DFT results

Nb (space group Im-3m), (110) surface, 9.2 Å film by optB86b-vdW => surface energy 2.39 J/m2; vs measured: Nb (Im-3m): mean surface energy = 2.21 J/m² (at melting point, in vacuum, zero creep)
GaSb (space group I-4m2), (100) surface, 11.1 Å thin film by GGA-PBE => surface energy 0.24 J/m2
Al2PSb (space group R3m), (11-20) surface, 8.2 Å thin film by WC (remark: doubtful: it includes the strain energy of another functional's geometry) => surface energy 0.65 J/m2
w-BN (space group P6_3mc), (11-20) surface, 6.4 Å thin film by GGA-PBEsol (remark: doubtful: it includes the strain energy of another functional's geometry) => surface energy 2.54 J/m2
Ti2N (space group I41/amd), (001) surface, 4.4 Å film by DFT-LDA => surface energy 2.13 J/m2
Ag2CO3 (space group P21/m), (001) surface, 15.0 Å film by LAK (remark: doubtful: it includes the strain energy of another functional's geometry) => surface energy 0.60 J/m2
Mn3Sn (space group P63/mmc), (0001) surface, 6.5 Å film by DFT-LDA (remark: doubtful: it includes the strain energy of another functional's geometry) => surface energy 2.37 J/m2
AlGa3PAs3 (space group Cm), (010) surface, 6.0 Å thin film by GGA-PBEsol => surface energy 0.80 J/m2
Bi2Sr4O (space group I4/mmm), (100) surface, 12.6 Å thin film by MACE-MPA-0+D3(BJ) (machine-learned potential) => surface energy 0.81 J/m2
Hf2S (space group P6_3/mmc), (10-10) surface, 5.8 Å thin film by GGA-PBEsol => surface energy 2.22 J/m2
ZnCd2MgS4 (space group P3m1), (11-20) surface, 6.0 Å thin film by PET-OMAD-S (machine-learned potential) => surface energy 0.44 J/m2
Co6Ir (space group R-3), (10-11) surface, 12.5 Å thin film by GGA-PBEsol => surface energy 2.90 J/m2
Al2GaIn2As5 (space group Cm), (010) surface, 4.1 Å thin film by MACE-MPA-0+D3(BJ) (machine-learned potential) => surface energy 0.69 J/m2
TlNa (space group Pm-3m), (110) surface, 16.3 Å thin film by PBE+D3(BJ) (remark: doubtful: it includes the strain energy of another functional's geometry) => surface energy 0.47 J/m2
Ta3Hf (space group Cmmm), (010) surface, 7.1 Å thin film by GGA-PBE (remark: doubtful: it includes the strain energy of another functional's geometry) => surface energy 2.05 J/m2
AlBN2 (space group Pmc2_1), (010) surface, 15.0 Å thin film by GGA-PBE (remark: doubtful: it includes the strain energy of another functional's geometry) => surface energy 2.73 J/m2